ordered Ba$_{0.5}$Sr$_{0.5}$SnN$_{2}$ [I$\bar{4}$, No. 82], uniaxially strained by -0.5% along [110]; r2SCAN; volume 17.8 Å³ per atom
Rb2InBr5 [P4/mmm]; PBEsol; formation energy -1.44 eV atom⁻¹
BaRuIn$_{3}$ [Pm$\bar{3}$m, No. 221]; PBEsol; orientationally averaged unscreened plasma frequency 2.922 eV; bulk resistivity × MFP, directional mean 22.38 10⁻¹⁶ Ω m²; Hill-averaged Poisson ratio 0.293; isotropic aggregate V$_{P}$ 3.971 km/s; speed of sound (shear waves, polycrystal) 2.147 km/s; Debye characteristic temperature from elastic data 237.2 K
ZrAgCu$_{4}$ [F$\bar{4}$3m, No. 216]; HSE06; density of states within about 0.2 eV of the Fermi energy 0.416 states/eV per atom
MgCu$_{2}$SnOSe$_{3}$ [Cm, No. 8]; MACE-MPA-0 (machine-learned potential); modulus of rigidity (Hill average) 18.46 GPa; E$_{VRH}$ 49.54 GPa; Hill-averaged Poisson ratio 0.342; isotropic aggregate V$_{P}$ 3.874 km/s; speed of sound (shear waves, polycrystal) 1.900 km/s; Debye characteristic temperature from elastic data 229.4 K
ScPdIn$_{2}$ [P4/mmm, No. 123]; r2SCAN; formation energy -0.57 eV atom⁻¹
MoAlN$_{2}$ [I4$_{1}$/amd, No. 141]; SG4; density of states within about 0.2 eV of the Fermi energy 0.334 states/eV per atom
Au4Mg3In5 [P-43m]; HISS; density of states within about 0.4 eV of the Fermi energy 0.320 states/eV per atom